amorphous InGaZnO4 (quenching rate = 3 K/ps) with one O atom replaced by N, at an O site originally bonded to Zn at 1.97 Å, In at 2.10 Å, In at 2.27 Å, In at 2.45 Å by HSE06 (relaxed in HSE06) (remark: a learned potential made the glass; not checked against measurements, and a related check on crystals missed; the RPA puts such levels lower in energy; one site in one model) => (+/-) thermodynamic transition level below the conduction band edge 0.83 eV